Computed values

optB88-vdW//rev-vdW-DF2 gives the reaction MoOCl3* → MoOCl2* + Cl* on Mo(110) precovered with 7.1 CH3 per nm² (1.12 nm² cell) (remark: the same calculation in rev-vdW-DF2 missed its lab check on clean surfaces' barriers; the layer rearranges into a higher form than its reference, and a lower one may exist; the barrier may be too high, as the path starts above the reactants' lowest state; the saddle has no imaginary mode on a rigid slab; an earlier saddle may be higher) an activation barrier from the adsorbed reactant of 1.09 eV. DFT (r2SCAN) predicts that V_O defect in the interface region of SiO2 on Ge(001) (site in the amorphous SiO2 film, 2.8 Å off interface 2, CN = 2 (Si)) (remark: one site in one model; shallow levels aren't counted) has a stable charge across the gap of Ge of 0.00 e. rev-vdW-DF2 predicts that the band of the bend of CH bonded to two C and Hf (mixed with the C-C stretch of CH bonded to two C and Hf; the 4th highest in wavenumber of 6 such; 4 modes per cell) at the reacting site after the step O-H* + HfCp2Cl2 → O-Hf(C5H5)2Cl* + HCl on hydroxylated m-HfO2(-111) (2.3 terminal OH and 2.3 μ-OH per nm²) (simulation cell of 1.3 nm²) (remark: not checked against measurements; the product may have lower forms) has an infrared intensity (per cell, field normal to the surface) of 12 km/mol. DFT (LDA) predicts that Ba-doped polar orthorhombic ZrO2 (Pca2₁) with Ba on 6.25% of cation sites and charge-compensating vacancies on 3.12% of O sites (coherent with the (001) plane of the polar phase at -2% biaxial strain, in its own most stable orientation, one SQS supercell (Zr30Ba2O62)) (remark: not checked against measurements) has an energy relative to the polar Pca21 film of -22.6 meV per formula unit. harmonic transition-state theory on rev-vdW-DF2 gives CH2NH2* dissociation to CH2* + NH2* on NiAl(100)-Al (remark: this method missed its lab check on barriers) a log10 of the forward rate constant in s⁻¹ (200 °C) of 1.4, a log10 of the forward rate constant in s⁻¹ (300 °C) of 3.7, a log10 of the forward rate constant in s⁻¹ (400 °C) of 5.3 and a log10 of the backward rate constant in s⁻¹ (300 °C, per site at unit coverages) of -7.7. PBEsol on r²SCAN geometries predicts that V impurity in IrSi (space group Pnma, orthorhombic) (rich limits from the elemental reference phases or the onset of spontaneous vacancy formation, neglecting secondary compound phases) (remark: the same calculation in r2SCAN missed its lab check; this route is in doubt) has an equilibrium activation energy of diffusion by Ir vacancies, from its most stable site (Ir-rich) of 5.39 eV and an equilibrium activation energy of diffusion by Ir vacancies, from its most stable site (Si-rich) of 3.35 eV. DFT (r2SCAN) predicts that interstitial Mn in amorphous Al2O3 (E_F = E_g/2 above the VBM) (remark: not checked against measurements; a learned potential made the glass) has a most stable charge state of 2 e. r²SCAN+rVV10 gives the band of the Si-O stretch of OH bonded to Si (mixed with the motion of the slab's own bonds; 4 modes per cell) at the reacting site after the step In-O-H* + HfCl4 → In-O-HfCl3* + HCl (earlier: InMe3 binds at O-H and loses Me as CH4, then H2O replaces the grafted group's Me with OH, releasing CH4 (twice)) on Q³ α-cristobalite SiO2(101) surface (4.9 SiOH nm⁻²) (simulation cell of 1.6 nm²) (remark: such values missed their lab check in r2SCAN+rVV10; the product may have lower forms) a harmonic wavenumber (intensity-weighted mean) of 970 cm-1 and a harmonic wavenumber with D in place of H of 961 cm-1. ωB97M-V/SMD//B3LYP-D4 with no outer waters gives the aqueous conversion of [Ce(C4H5O6)(H2O)6]²⁺ (square antiprismatic, doublet, ligand bound by 1 alcohol OH and 1 carboxyl O, protonated at alcohol O, carboxyl O and coordinated alcohol O) to [Ce(C4H5O6)(H2O)8]²⁺ (tricapped trigonal prismatic, doublet, ligand bound by 1 carboxyl O, protonated at alcohol O ×2 and carboxyl O) (balanced by liquid water; ligand, in any protonation state: L-tartrate) (remark: not checked against measurements) a standard Gibbs energy change at 25 °C of 9.8 kJ/mol. r²SCAN on HSE06 geometries predicts that a B_Ga-Ga_i pair in GaN (charge 0, spin 1/2, about Cs symmetry, nucleus: B with 1 N at 1.32 Å and 2 Ga at 2.00 to 2.02 Å, part of the defect, 1.32 Å from the atom with the most spin) (remark: in a test radical the isotropic part was over 25% off the all-electron value) has an isotropic ¹¹B hyperfine coupling a of -15.5 MHz and an axial ¹¹B hyperfine coupling b (A∥ = a + 2b) of 16.8 MHz. hybrid DFT (HSE06) predicts that Be on C's site next to O on C's site in C (space group Fd-3m) (net spin 0 μB at charge 0 and 1 μB at charge -1) (remark: such values missed their lab check) has a relaxation energy (charge 0, from the geometry of charge -1) of 0.71 eV, a Huang Rhys factor (charge 0, from the geometry of charge -1) of 10, an effective phonon energy (charge 0, along the 0/-1 configuration coordinate) of 69 meV, a relaxation energy (charge -1, from the geometry of charge 0) of 1.35 eV, a Huang Rhys factor (charge -1, from the geometry of charge 0) of 16 and an effective phonon energy (charge -1, along the 0/-1 configuration coordinate) of 82 meV. DFT (r2SCAN) predicts that C_i near the interface of nitrided SiO2 with polar-face 4H-SiC (5.9 Å into the 4H-SiC from interface 1, the Si face, (0001), of 4H-SiC against nitrided SiO2, bonded to 1 C + 2 Si at charge +2, bonded to 1 C + 3 Si at charge -2) (remark: one site in one model; its rebonding leaves an atom further out short of a bond; the same calculation in HSE06 missed its lab check) has a transition level above valence band of 4H-SiC (0/-1) of 2.12 eV and a transition level above valence band of 4H-SiC (-1/-2) of 2.16 eV. DFT (PBEsol) predicts that Bi-doped Σ11 (332)[1-10] symmetric tilt grain boundary in fcc Cu (Γ = 1/1.20 atoms/nm²) (remark: only its sign in r2SCAN was checked against measurements) has a Rice-Wang change in the work of separation per solute atom (negative if embrittling) (solute left where the cleavage finds it) of -1.38 eV. r²SCAN+rVV10 gives a Cl monomer on bare TiC(100) a distance to the nearest Ti atom (at the easiest hop's saddle) of 2.50 Å, a height above the clean surface's outermost atom (at the easiest hop's saddle) of 2.21 Å, a Bader charge (at the easiest hop's saddle) of -0.65 e and a magnitude of its Hirshfeld spin moment (at the easiest hop's saddle) of 0.00 μB. LAK on r²SCAN geometries gives an O atom (bonded to 1 In and 2 Ga; 2.73 Å from the defect) at an O vacancy with one H 4.4 Å away (charge +1; as H on metal; the missing O was bonded to 1 In and 2 Ga; the metals nearest to the vacant site are Ga at 2.1 Å, Ga at 2.5 Å, In at 2.7 Å, In at 3.1 Å and Ga at 3.2 Å) in a-InGaO (In:Ga = 2:1) (remark: such values missed their lab check; a learned potential made the glass) a quadrupole coupling C_Q of ¹⁷O of 4.26 MHz. RPBE predicts that manganese on Si sites in the tetragonal MoSi2(110) / Ti-terminated TiN(111) coincidence interface (areal solute density 1/0.71 nm⁻², commensurate 4:9 surface cells, θ = 0.1°, ε(TiN) = 0.9%, 0.6%) (remark: the same calculation in r2SCAN missed its lab check; an idealized interface, with no sites tried inside the TiN; the conductor would break within itself first) has a Rice-Wang change in the work of separation per solute atom (negative if embrittling) (solute on the MoSi2 fracture surface) of -0.90 eV.